We ran rev-vdW-DF2 on the reaction H2O2* → 2 OH* on Rh(111) precovered with 1.3 hfac per nm² (1.57 nm² cell, hfac: hexafluoroacetylacetonate) (remark: the saddle is mainly another motion than the bond's breaking) and found that its oxygen–oxygen distance in the transition structure (bond being broken) is 1.51 Å, its magnitude of the TS imaginary frequency with the slab atoms held fixed is 48 cm^-1, its net Bader charge of the adsorbate at the transition state is 0.07 e and its ZPE correction to E_a,fwd is -0.01 eV.